Formula  Space group  System  Theory  Remark  Result
cubic praseodymium dihydride  No. 225  -  DFT-PBEsol  -  ΔE(f → empty bands) in the Hubbard-I limit 3.8 eV
tetragonal CdIn₄Al₂As₄Se₄ (001)  No. 119  -  r2SCAN+rVV10  -  surface formation energy 0.79 J/m2
triclinic Li₁₆Hf₈WMo₇O₄₈  No. 1  -  r2SCAN+U  -  volume per atom 11.3 Å³/atom
hexagonal NaTaSe₂  No. 194  temperature: 300, bands: hse06, carriers: holes, doping: 19  strained cells' stresses (r2SCAN)  -  input longitudinal modulus for the AMSET calculation 135 GPa
cubic Ag₃VSe₄ (311)  No. 215  -  DFT-r2SCAN  may be polar  surface formation energy 0.38 J/m2
AuScS2  R-3m  (01-15) surface  DFT-r2SCAN  -  surface formation energy 0.55 J/m2
hexagonal lutetium monochloride  No. 187  -  DFT-r2SCAN  -  computed band gap E_g 0.00 eV
orthorhombic AgInTeSe  No. 24  -  DFT-r2SCAN  -  bulk modulus B_0 45 GPa
tetragonal thulium oxyiodide  No. 129  temperature: 300  r2SCAN+rVV10  -  κ_L,c(300 K) from DFT (r2SCAN) + phonon BTE 0.65 W m⁻¹ K⁻¹
trigonal SrCd₂As₂ (0001)  No. 164  -  r2SCAN+rVV10  -  surface formation energy 0.66 J/m2
hexagonal BaSr₂Hf₆N₉  No. 194  -  DFT-r2SCAN  -  volume per atom 13.5 Å³/atom
rhombohedral La₃BiFe₄O₁₂  No. 146  -  r2SCAN+U  -  shear modulus 76.5 GPa; E 198 GPa